First-principles data

r2SCAN on r2SCAN+rVV10 geometries gives a Cl atom (bonded to Zr; one of 4 alike) of intact adsorbed ZrCl4 on F/Si(100)-(2×1) (1 ML, one F per dimer atom) (coverage 0.85 per nm²) (remark: at best metastable, as a reacted form is lower) a net Bader charge of the chlorine atom in the ground state of -0.55 e, a net Bader charge of the core-ionized chlorine atom, core-hole charge included of 0.12 e, an extra electrons in the adsorbate's Bader volumes with the core hole relative to the ground state (overestimate of charge transfer) of 0.11 and an initial-state ΔBE(Cl 2p3/2) range across like atoms (max − min) of 0.32 eV.
LAK on r2SCAN geometries gives an O atom (bonded to 1 In and 2 Ga; 3.46 Å from the defect) at an O vacancy (charge 0; the missing O was bonded to 3 Ga; nearest metals Ga at 1.5 Å, Ga at 1.6 Å, Ga at 2.4 Å, In at 3.4 Å and Ga at 3.4 Å) in amorphous In-Ga oxide (In:Ga = 1:1) (remark: such values missed their lab check; a learned potential made the glass) a nuclear quadrupole coupling constant C_Q of ¹⁷O of 5.21 MHz.
rev-vdW-DF2 predicts that the reaction Al(CH3)2(Cp)* → Al(CH3)2* + (Cp)* on Al-terminated NiAl(100) (remark: this method puts whole depositions too far uphill; an adsorbate's ring lies on the surface, and has nearly left its metal) has a surface reaction energy ΔE, each adsorbate in its own cell of -0.59 eV.
HSE06 gives an O_i center in cubic yttrium sesquioxide (net spin 0 μB at charge +2 and 1 μB at charge +1) (remark: from an extrapolated curve; such values missed their lab check) an E_rel (q = +2, from the q = +1 geometry) of 2.00 eV.